Calculations on gaseous GeMe3(SiMe3)⁺ (doublet, cation of: trimethyl(trimethylsilyl)germane) with ωB97X-D3(BJ) yield a zero-point energy of 6.041 eV. With ωB97X-D3(BJ), we obtain for gaseous SiF2(NH2)⁻ (singlet, anion of: amidodifluorosilicon) a zero-point energy of 0.819 eV, a lowest harmonic wavenumber of 168 cm-1 and a highest harmonic wavenumber of 3617 cm-1. With ωB97X-D3(BJ), we obtain for gaseous Ir(allyl)(CO)⁺ (doublet, cation of: (allyl)(carbonyl)iridium) a zero-point energy of 2.184 eV. Calculations on gaseous TiBr3⁻ (triplet, anion of: titanium tribromide) with ωB97X-D3(BJ) yield a zero-point energy of 0.061 eV. Calculations on gaseous Si(iPr)F2 (name: difluoro(isopropyl)silicon) with ωB97X-D3(BJ) yield a zero-point energy of 2.722 eV. Calculations on gaseous SiH3(OAc) (name: (acetato)silane) with ωB97X-D3(BJ) yield a zero-point energy of 2.120 eV. Calculations on gaseous TaF2(NH2)⁻ (doublet, anion of: amidodifluorotantalum) with ωB97X-D3(BJ) yield a zero-point energy of 0.751 eV, a lowest harmonic wavenumber of 126 cm-1 and a highest harmonic wavenumber of 3582 cm-1. With ωB97X-D3(BJ), we obtain for gaseous AsCl (name: arsenic monochloride) a zero-point energy of 0.028 eV and a harmonic wavenumber of 444 cm-1. Calculations on gaseous TiCl3(NEt2) (name: trichloro(diethylamido)titanium) with ωB97X-D3(BJ) yield a zero-point energy of 3.935 eV. With ωB97X-D3(BJ), we obtain for gaseous RuO2⁺ (doublet, cation of: ruthenium dioxide) a zero-point energy of 0.150 eV. With ωB97X-D3(BJ), we obtain for gaseous AlOF2⁺ (triplet, cation of: difluorooxoaluminium) a zero-point energy of 0.175 eV. With ωB97X-D3(BJ), we obtain for gaseous ZrHF2⁺ (singlet, cation of: difluorohydridozirconium) a zero-point energy of 0.279 eV. Calculations on gaseous IrClBr3⁻ (triplet, anion of: tribromochloroiridium) with ωB97X-D3(BJ) yield a zero-point energy of 0.098 eV, a lowest harmonic wavenumber of 5 cm-1 and a highest harmonic wavenumber of 358 cm-1. With ωB97X-D3(BJ), we obtain for gaseous SbF3⁺ (doublet, cation of: antimony trifluoride) a zero-point energy of 0.168 eV. Calculations on gaseous Mo(C2H4)(CO)5⁻ (doublet, in loosely held pieces, anion of: pentacarbonyl(ethylene)molybdenum) with ωB97X-D3(BJ) yield a zero-point energy of 2.496 eV. With ωB97X-D3(BJ), we obtain for gaseous AlH2(NEt2)⁺ (doublet, cation of: (diethylamido)dihydridoaluminium) a zero-point energy of 4.164 eV. Calculations on gaseous SbHCl2⁻ (doublet, anion of: dichlorohydridoantimony) with ωB97X-D3(BJ) yield a zero-point energy of 0.209 eV. Calculations on gaseous SiPh(OMe)3 (name: trimethoxy(phenyl)silane) with ωB97X-D3(BJ) yield a zero-point energy of 6.039 eV. Calculations on gaseous GeCl4(py)⁻ (doublet, in loosely held pieces, anion of: tetrachloro(pyridine)germanium) with ωB97X-D3(BJ) yield a zero-point energy of 2.566 eV. Calculations on gaseous CdS⁻ (doublet, anion of: cadmium monosulfide) with ωB97X-D3(BJ) yield a zero-point energy of 0.020 eV and a harmonic wavenumber of 329 cm-1. Calculations on gaseous AlF2Cl (name: chlorodifluoroaluminium) with ωB97X-D3(BJ) yield a zero-point energy of 0.185 eV. With ωB97X-D3(BJ), we obtain for gaseous V(NH2)3⁻ (quartet, anion of: triamidovanadium) a zero-point energy of 1.937 eV. Calculations on gaseous GeH2Br2 (name: dibromogermane) with ωB97X-D3(BJ) yield a zero-point energy of 0.497 eV, a lowest harmonic wavenumber of 101 cm-1 and a highest harmonic wavenumber of 2238 cm-1. Calculations on gaseous SiMe2Cl2⁻ (doublet, anion of: dichlorodimethylsilane) with ωB97X-D3(BJ) (remark: the ion is at best metastable) yield a zero-point energy of 2.066 eV. Calculations on gaseous RhCp(PH3) (name: (cyclopentadienyl)(phosphine)rhodium) with ωB97X-D3(BJ) (remark: a ground state's spin is unsure) yield a zero-point energy of 3.042 eV. With ωB97X-D3(BJ), we obtain for gaseous CF2Br⁻ (singlet, anion of: bromodifluoromethyl radical) a zero-point energy of 0.208 eV. With ωB97X-D3(BJ), we obtain for gaseous PH2Et⁺ (doublet, cation of: ethylphosphine) a zero-point energy of 2.273 eV. Calculations on gaseous Ru(allyl)(CO)2 (name: (allyl)dicarbonylruthenium) with ωB97X-D3(BJ) yield a zero-point energy of 2.391 eV. Calculations on gaseous TaCl4(acac) (name: (acetylacetonato)tetrachlorotantalum) with ωB97X-D3(BJ) yield a zero-point energy of 3.242 eV. Calculations on gaseous TeF6⁺ (doublet, cation of: tellurium hexafluoride) with ωB97X-D3(BJ) yield a zero-point energy of 0.374 eV, a lowest harmonic wavenumber of 96 cm-1 and a highest harmonic wavenumber of 804 cm-1. With ωB97X-D3(BJ), we obtain for gaseous Rh(hfac)(cod) (name: (1,5-cyclooctadiene)(hexafluoroacetylacetonato)rhodium) a zero-point energy of 6.912 eV. With ωB97X-D3(BJ), we obtain for gaseous YOBr⁺ (doublet, cation of: bromooxoyttrium) a zero-point energy of 0.065 eV.